DFT results

Formula & Symmetry & Method & Result \\
\hline
Ga4RhRu2La & R-3m, No. 166 & DFT-r2SCAN & imaginary part of the interband dielectric function at 0.5 eV 49; imaginary part of the interband dielectric function at 0.75 eV 34; imaginary part of the interband dielectric function at 1 eV 27; imaginary part of the interband dielectric function at 1.25 eV 25; imaginary part of the interband dielectric function at 1.5 eV 20; imaginary part of the interband dielectric function at 2 eV 15 \\
TaCa2N3 & Cmce, No. 64 & DFT-r2SCAN & E(VB) − E(VB−1) 0.15 eV \\
Eu2KCsI6 & Amm2, No. 38 & DFT-HSE06 & calculated smallest valence-to-conduction band separation at the same k-point 3.31 eV; calculated band gap with SOC 3.03 eV \\
SnMgCa & P21/m, No. 11 & DFT-r2SCAN & elastic stiffness constant C11 90.9 GPa; elastic stiffness constant C12 21.3 GPa; elastic stiffness constant C13 18.2 GPa; elastic stiffness constant C22 96.0 GPa; elastic stiffness constant C23 23.4 GPa; elastic stiffness constant C33 86.1 GPa \\
Sn3MgBa3 & C2/m, No. 12 & DFT-r2SCAN & average volume per atom 36.8 Å³/atom \\
TiZnMg30O32 & P4/mmm, No. 123 & r²SCAN+U & net magnetization 0.039 T \\
V3SnBr8 & R-3m, No. 166 & r²SCAN+U+rVV10 & first-neighbor distance r(V–Br) 2.67 Å; first-neighbor distance r(Sn–Br) 2.91 Å \\
NaSr2DyF8 & I-4m2 & r²SCAN shifted to the HSE06 gap & refractive index n (λ → ∞) 1.46; high-frequency dielectric constant ε∞ 2.13; index of refraction n for 589 nm light 1.47; optical birefringence (λ → ∞) 0.002; refractive-index anisotropy at 589 nm 0.002; constringence 100 \\
ZnScLa & P4/nmm, No. 129 & DFT-r2SCAN & net magnetic moment μ 0.00 μB per atom \\
LaKSiO4 & Pnma, No. 62 & DFT-r2SCAN & E(VB) − E(VB−1) 0.00 eV \\
Al3Cu2Y2 & C2/m, No. 12 & DFT-r2SCAN & elastic stiffness constant C11 145 GPa; elastic stiffness constant C12 69.2 GPa; elastic stiffness constant C13 41.5 GPa; elastic stiffness constant C22 153 GPa; elastic stiffness constant C23 73.6 GPa; elastic stiffness constant C33 156 GPa \\
Ba4AsP2 & I-42d, No. 122 & DFT-HSE06 & largest unsigned sphere-projected magnetic moment among arsenic sites 0.26 μB; largest unsigned sphere-projected magnetic moment among phosphorus sites 0.22 μB \\
FeSrF6 & R-3m, No. 166 & r²SCAN+U & electric field gradient Vzz at Sr 0.60 ×10²¹ V/m²; EFG asymmetry parameter η at the Sr site 0.00; absolute value of the nuclear quadrupole coupling constant of strontium 4.44 MHz; highest ν_NQR(Sr) 0.739 MHz; electric field gradient Vzz at Fe -1.50 ×10²¹ V/m²; EFG asymmetry parameter η at the Fe site 0.00 \\
K2CeScTe4 & P2/m & r²SCAN+rVV10 & effective mass of electrons 0.82 m_0 \\
In11AgSr & C2/m, No. 12 & DFT-r2SCAN & average volume per atom 26.8 Å³/atom \\
PdMnAs & P-62m, No. 189 & DFT-r2SCAN & plasma energy 3.38 eV; square root of the mean-square Fermi velocity 5.00 ×10⁵ m/s; electrical resistivity times electron MFP 23.5 ×10⁻¹⁶ Ω m²; smallest intraband plasma frequency 3.00 eV; ħω_p (max) 4.02 eV; product of resistivity and electron mean free path along the most favourable axis 16.6 ×10⁻¹⁶ Ω m² \\
TlYIn2Br6 & R3 & r²SCAN+rVV10 shifted to the HSE06 gap & refractive index n (λ → ∞) 2.10; high-frequency dielectric constant ε∞ 4.41; index of refraction n for 589 nm light 2.21; optical birefringence (λ → ∞) 0.046; refractive-index anisotropy at 589 nm 0.047; constringence 14 \\
CeCr3B4O12 & R32, No. 155 & DFT-HSE06 & calculated band gap Eg 3.54 eV \\
RuCoBi2O8 & Cmmm, No. 65 & DFT-HSE06 & largest unsigned sphere-projected magnetic moment among cobalt sites 2.55 μB; largest unsigned sphere-projected magnetic moment among ruthenium sites 1.24 μB \\
lintisite (Na3LiTi2Si4O14·2H2O) & - & r²SCAN shifted to the HSE06 gap & refractive index n (λ → ∞) 1.70; high-frequency dielectric constant ε∞ 2.88; index of refraction n for 589 nm light 1.72; optical birefringence (λ → ∞) 0.034; refractive-index anisotropy at 589 nm 0.037; constringence 38 \\
Sn2Rh2La & P4/nmm, No. 129 & DFT-r2SCAN & first-neighbor distance r(Rh–Sn) 2.59 Å; first-neighbor distance r(La–Rh) 3.44 Å \\
KNaPo5 & Cm & r²SCAN+rVV10 & (ρλ)_max (worst transport axis) 383 ×10⁻¹⁶ Ω m² \\
ScFeKS3 & P21/m, No. 11 & DFT-r2SCAN & energy offset ΔE to the next same-spin valence band 0.40 eV \\
PtPdMo & Pmmm, No. 47 & DFT-r2SCAN & bare Drude plasma energy 5.57 eV; minimum unscreened plasma energy over polarizations 3.93 eV; percentage of solar radiation absorbed by an opaque slab 34 %; visible light transmittance of a 10 nm film 11 %; hyperbolic bandwidth 0.00 eV; mean imaginary part of the interband dielectric function from 800 to 2500 nm 46 \\